Crystal & System & Functional & Bader partial charge on the yttrium atom [e] & Outward displacement of the Y atom [Å] & Minimum Y-surface bond length [Å] & Number of bonds still linking the Y atom to the surface \\
\hline
fluorinated bixbyite Y2O3(111), with 3.1 F per nm² & top Y atom (originally bonded to 3 O and 3 F) carrying 1 H (the surface has 1 F fewer), 1.94 nm² cell & r2SCAN+rVV10 & 2.21 & -0.01 & 2.18 & 5 \\